DFT results

Ir3Pt2Al5 (P4/mmm), (001) biaxial strain, ε = +2% by r²SCAN => volume 13.9 Å^3/atom
Cd2FeHgTe4 (Pmm2), [010] axis strained uniaxially by +2.25% by HISS => highest spin moment of any atom 3.692 μ_B, elastic strain energy 2.429 meV atom⁻¹, uniaxial stress (tension positive) 1.026 GPa
Ti2Zr2O (P4/mmm), (110) biaxial strain, ε = +1.6% by OFR2 => volume 16.7 Å^3/atom
C16H10CdN4O2 (P-1) by r2SCAN0 => calculated direct gap E_g,dir 4.369 eV
Co3RuAg6Cu6 (Pm), uniaxial ε_[100] = +1%, ε_⊥ = 0 by HSE06 => net spin moment 0.50 Bohr magnetons per atom
WCo2 (C2/m), at 12 GPa by r²SCAN => volume 11.4 Å^3/atom
CrMn2Pt (Fm-3m) by r²SCAN (remark: doubtful) => average DOS within approximately ±0.2 eV of the Fermi level 1.025 states/eV per atom, ⟨v_F⟩ 1.911 10⁵ m/s, spin polarization ratio near the Fermi energy 46.69 %, second-order elastic constant C11 160.3 GPa, second-order elastic constant C12 124.7 GPa, second-order elastic constant C44 94.84 GPa
ruthenium(VIII) oxide (RuO4) (C2/c) by r2SCAN+D3(BJ) => median optical transition energy E_med 4.693 eV
CaCu2Si2 (I4/mmm) by PBEsol => average DOS within approximately ±0.2 eV of the Fermi level 0.301 states/eV per atom
MoCu3Co2 (P-6m2), at the lattice parameters of MoRu3Co2 by PBEsol (remark: doubtful) => E_MCA (positive: easy axis, negative: easy plane) -0.088 meV atom⁻¹, volumetric magnetocrystalline anisotropy K_mc (positive for easy axis, negative for easy plane) -1.109 MJ/m³, M_orb for the most magnetic atomic species 0.097 μ_B
Hg3GeO4 (P1) by PBEsol+D3(BJ) => volume 16.4 Å^3/atom
PtAs (P63/mmc) by r²SCAN => bulk modulus B 157 GPa